Formula & Symmetry & Case & Functional & Result \\
\hline
trigonal CSi$_4$Sn & P3m1, No. 156 & under biaxial strain of -0.8% in the (0001) plane & r2SCAN meta-GGA & lattice parameter a 3.692 angstrom; c-axis length 9.424 angstrom; ρ$_{calc}$ 3.628 g/cm^3; avg. NN distance r$_{NN}$ 2.184 angstrom; smallest first-neighbour distance of silicon 1.909 angstrom; distance from silicon to the furthest atom in its first coordination sphere 2.564 angstrom \\
tetragonal Al$_2$CuNi & P4/mmm, No. 123 & - & DFT (PBE) & lattice parameter a 2.928 angstrom; c-axis length 5.919 angstrom; ρ$_{calc}$ 5.768 g/cm^3; avg. NN distance r$_{NN}$ 2.526 angstrom; smallest first-neighbour distance of nickel 2.506 angstrom; distance from nickel to the furthest atom in its first coordination sphere 2.506 angstrom \\
TbPbCr3O7 & Cmm2 & - & PBE+U & lattice parameter a 10.99 angstrom; unit cell dimension b 11.23 angstrom; c-axis length 5.551 angstrom \\
orthorhombic MoNTi & Imma, No. 74 & - & DFT (PBEsol) & lattice parameter a 4.143 angstrom; unit cell dimension b 4.254 angstrom; c-axis length 8.028 angstrom; ρ$_{calc}$ 7.409 g/cm^3; avg. NN distance r$_{NN}$ 2.024 angstrom; smallest first-neighbour distance of nitrogen 1.990 angstrom \\
Hf2Zr3TaN6 & P3m1 & - & r2SCAN meta-GGA & lattice parameter a 3.126 angstrom; c-axis length 16.45 angstrom; ρ$_{calc}$ 10.68 g/cm^3; avg. NN distance r$_{NN}$ 2.249 angstrom; smallest first-neighbour distance of nitrogen 2.227 angstrom; distance from nitrogen to the furthest atom in its first coordination sphere 2.324 angstrom \\
PdNi6Cu2Sn3 & P-3m1 & - & DFT (PBEsol) & lattice parameter a 4.192 angstrom; c-axis length 10.32 angstrom; ρ$_{calc}$ 9.963 g/cm^3; avg. NN distance r$_{NN}$ 2.522 angstrom; smallest first-neighbour distance of nickel 2.498 angstrom; distance from nickel to the furthest atom in its first coordination sphere 3.135 angstrom \\
CsF & - & sheet & DFT (PBEsol) & lattice parameter a 4.121 angstrom; avg. NN distance r$_{NN}$ 2.864 angstrom; vertical height h between the lowest and highest atoms 3.076 angstrom \\
triclinic ordered Na$_{3.5}$Li$_{0.5}$B$_2$O$_5$ & P1, No. 1 & under biaxial strain of -2% in the (001) plane & DFT (PBE) & lattice parameter a 6.309 angstrom; unit cell dimension b 6.393 angstrom; c-axis length 6.829 angstrom; ρ$_{calc}$ 2.473 g/cm^3; avg. NN distance r$_{NN}$ 1.703 angstrom; smallest first-neighbour distance of lithium 1.995 angstrom \\